## Li2Ge3I8 in C2/m
r2SCAN+rVV10 results
Ge 4s electron count per atom (filled states): 2.0
occupied Ge 4s band center relative to the valence band maximum: -6.57 eV
Ge 4p electron count per atom (filled states): 1.9
I 5p electron count per atom (filled states): 5.3
occupied I 5p band center relative to the valence band maximum: -2.07 eV

## Bi2MnTiO6 in Pm, #6
r2SCAN+U results
Ti 3d electron count per atom (filled states): 1.9
occupied Ti 3d band center relative to the valence band maximum: -3.99 eV
O 2p electron count per atom (filled states): 5.0
occupied O 2p band center relative to the valence band maximum: -3.39 eV

## VRh6Ir in P4/mmm, #123
r²SCAN results
V 3d electron count per atom (filled states): 3.7
DOS-weighted average of E − E_F over occupied V 3d states: -2.32 eV
Rh 4d electron count per atom (filled states): 8.2
DOS-weighted average of E − E_F over occupied Rh 4d states: -3.24 eV
Ir 5d electron count per atom (filled states): 7.8
DOS-weighted average of E − E_F over occupied Ir 5d states: -3.48 eV

## calcium chloride hydroxide in P63mc, #186
r²SCAN results
O 2p electron count per atom (filled states): 5.2
occupied O 2p band center relative to the valence band maximum: -1.59 eV
H 1s electron count per atom (filled states): 0.3
occupied H 1s band center relative to the valence band maximum: -4.30 eV
Cl 3p electron count per atom (filled states): 5.8
occupied Cl 3p band center relative to the valence band maximum: -1.07 eV